{"formula": "Ga2SeS", "sg": "P3m1", "case": "uniaxial [1-100] strain of +1.5%", "xc": "DFT (LDA)", "energy relative to the unstrained cell [meV/atom]": 1.439, "uniaxial stress, positive in tension [GPa]": 1.444}
{"formula": "Ag2CdGeS4", "sg": "I-42m", "case": "+2% strain along [100], no Poisson relaxation", "xc": "DFT-PBEsol", "energy relative to the unstrained cell [meV/atom]": 2.185, "uniaxial stress, positive in tension [GPa]": 1.556}
{"formula": "K2PbSe2O8", "sg": "R-3m", "case": "-1.6% biaxial strain in the (11-20) plane", "xc": "DFT-r2SCAN", "energy relative to the unstrained cell [meV/atom]": 2.088, "mean in-plane stress, positive in tension [GPa]": -1.410}
{"formula": "NbTaV", "sg": "Imma", "case": "+1.5% shear strain between [100] and [001]", "xc": "SevenNet-l3i5 (machine-learned potential)", "energy relative to the unstrained cell [meV/atom]": 0.284, "shear stress [GPa]": 0.355}
{"formula": "perovskite KTaO3", "case": "+0.75% (110) biaxial strain", "xc": "WC", "energy relative to the unstrained cell [meV/atom]": 1.772, "mean in-plane stress, positive in tension [GPa]": 2.972}
{"formula": "In2TaNbO8", "sg": "P2", "case": "+1.5% (010) biaxial strain", "xc": "DFT-PBEsol", "energy relative to the unstrained cell [meV/atom]": 4.664, "mean in-plane stress, positive in tension [GPa]": 4.121}
{"formula": "Sn6Si3Ge", "sg": "R3m", "case": "uniaxial [11-20] strain of +1%", "xc": "vdW-DF2", "energy relative to the unstrained cell [meV/atom]": 0.442, "uniaxial stress, positive in tension [GPa]": 0.524}
{"formula": "SrCO3", "sg": "R3m", "case": "-2.25% (11-20) biaxial strain", "xc": "MS0", "energy relative to the unstrained cell [meV/atom]": 5.659, "mean in-plane stress, positive in tension [GPa]": -2.739}
{"formula": "open-framework Si (Si24)", "sg": "Cmcm", "case": "+1.6% strain along [010], no Poisson relaxation", "xc": "SevenNet-l3i5 (machine-learned potential)", "energy relative to the unstrained cell [meV/atom]": 2.560, "uniaxial stress, positive in tension [GPa]": 2.308}
{"formula": "GaAlNP", "sg": "R3m", "case": "-0.5% (0001) biaxial strain", "xc": "DFT-r2SCAN", "energy relative to the unstrained cell [meV/atom]": 0.661, "mean in-plane stress, positive in tension [GPa]": -1.194}
{"formula": "B3As2Sb", "sg": "Imm2", "case": "+3% strain along [010], no Poisson relaxation", "xc": "MACE-MPA-0 (machine-learned potential)", "energy relative to the unstrained cell [meV/atom]": 9.986, "uniaxial stress, positive in tension [GPa]": 6.702}
{"formula": "Ba3P2O2Se6", "sg": "P-3m1", "case": "+1.5% (0001) biaxial strain", "xc": "DFT-r2SCAN", "energy relative to the unstrained cell [meV/atom]": 1.817, "mean in-plane stress, positive in tension [GPa]": 0.667}
{"formula": "4H-SiC", "sg": "P63mc", "case": "-3.6% biaxial strain in the (0001) plane", "xc": "PBEsol+D3(BJ)", "energy relative to the unstrained cell [meV/atom]": 56.72, "mean in-plane stress, positive in tension [GPa]": -25.50}
{"formula": "Cd2Sn2P3Sb", "sg": "C2", "case": "+1.5% (010) biaxial strain", "xc": "DFT-PBEsol", "energy relative to the unstrained cell [meV/atom]": 2.672, "mean in-plane stress, positive in tension [GPa]": 1.038}
{"formula": "WO3", "sg": "P21/c", "case": "[001]–[010] shear strain: +3.6%", "xc": "PET-OMat-S (machine-learned potential)", "remark": "doubtful", "energy relative to the unstrained cell [meV/atom]": 4.287, "shear stress [GPa]": 2.436}
{"formula": "anatase TiO2", "sg": "I41/amd", "case": "+0.75% uniaxial strain along [100]", "xc": "PET-MAD-S 1.6+D3(BJ) (machine-learned potential)", "energy relative to the unstrained cell [meV/atom]": 0.418, "uniaxial stress, positive in tension [GPa]": 1.686}
{"formula": "InGaSSe", "sg": "Cm", "case": "-2.25% biaxial strain parallel to (001), zero out-of-plane strain", "xc": "rev-vdW-DF2", "energy relative to the unstrained cell [meV/atom]": 10.98, "mean in-plane stress, positive in tension [GPa]": -3.242}
{"formula": "PbCd3Se3Te", "sg": "Pmm2", "case": "+3% biaxial strain in the (010) plane, other dimensions held", "xc": "MACE-MPA-0+D3(BJ) (machine-learned potential)", "energy relative to the unstrained cell [meV/atom]": 14.48, "mean in-plane stress, positive in tension [GPa]": 2.217}
{"formula": "Al2SbAs", "sg": "P4/mmm", "case": "uniaxial [110] strain of +2.4%", "xc": "PET-OMat-S (machine-learned potential)", "energy relative to the unstrained cell [meV/atom]": 4.088, "uniaxial stress, positive in tension [GPa]": 2.408}
{"formula": "Rb2Li2ThO4", "sg": "C2/m", "case": "+0.75% (010) biaxial strain", "xc": "rMS-RPBEl", "energy relative to the unstrained cell [meV/atom]": 0.556, "mean in-plane stress, positive in tension [GPa]": 0.781}
{"formula": "hcp Ru", "sg": "P63/mmc", "case": "uniaxial [1-100] strain of -1%", "xc": "GFN1-xTB (tight binding)", "energy relative to the unstrained cell [meV/atom]": 1.526, "uniaxial stress, positive in tension [GPa]": -3.879}
{"formula": "YSc2InN", "sg": "P4/mmm", "case": "uniaxial [110] strain of -0.75%", "xc": "PET-OMAD-S (machine-learned potential)", "energy relative to the unstrained cell [meV/atom]": 0.739, "uniaxial stress, positive in tension [GPa]": -1.666}
{"formula": "MnPd2PtO6", "sg": "Cmmm", "case": "+1.5% (001) biaxial strain", "xc": "MACE-MPA-0 (machine-learned potential)", "energy relative to the unstrained cell [meV/atom]": 4.103, "mean in-plane stress, positive in tension [GPa]": 3.768}
{"formula": "CdHgSeTe", "sg": "Pm", "case": "uniaxial [001] strain of +1.6%", "xc": "N12", "energy relative to the unstrained cell [meV/atom]": 0.898, "uniaxial stress, positive in tension [GPa]": 0.647}
{"formula": "CaB2HfO6", "sg": "R-3c", "case": "-1.2% biaxial strain in the (0001) plane", "xc": "r²SCAN+SOC", "energy relative to the unstrained cell [meV/atom]": 2.691, "mean in-plane stress, positive in tension [GPa]": -3.189}
{"formula": "w-BN", "sg": "P63mc", "case": "+1% biaxial strain parallel to (11-20), zero out-of-plane strain", "xc": "PET-OMat-S (machine-learned potential)", "energy relative to the unstrained cell [meV/atom]": 3.696, "mean in-plane stress, positive in tension [GPa]": 9.566}
{"formula": "H4SnP2F2", "sg": "C2/m", "case": "-2% biaxial strain in the (001) plane", "xc": "DFT (LDA)", "energy relative to the unstrained cell [meV/atom]": 2.940, "mean in-plane stress, positive in tension [GPa]": -1.711}
{"formula": "Y2AlN3", "sg": "Immm", "case": "+1.6% biaxial strain in the (010) plane", "xc": "optB86b-vdW", "energy relative to the unstrained cell [meV/atom]": 6.863, "mean in-plane stress, positive in tension [GPa]": 5.485}
{"formula": "Sc2N", "sg": "P63mc", "case": "+3.6% (11-20) biaxial strain", "xc": "PET-MAD-S 1.6 (machine-learned potential)", "energy relative to the unstrained cell [meV/atom]": 26.82, "mean in-plane stress, positive in tension [GPa]": 7.106}
{"formula": "KNbO3", "sg": "Amm2", "case": "-1.2% biaxial strain in the (001) plane", "xc": "revTPSS", "energy relative to the unstrained cell [meV/atom]": 4.343, "mean in-plane stress, positive in tension [GPa]": -4.014}
{"formula": "SnWMoS6", "sg": "Cm", "case": "uniaxial [010] strain of +2%", "xc": "r²SCAN+D3(BJ)", "energy relative to the unstrained cell [meV/atom]": 4.542, "uniaxial stress, positive in tension [GPa]": 3.633}
{"formula": "Mg2STe", "sg": "P3m1", "case": "+0.75% (0001) biaxial strain", "xc": "PET-OMAD-S (machine-learned potential)", "energy relative to the unstrained cell [meV/atom]": 0.617, "mean in-plane stress, positive in tension [GPa]": 0.477}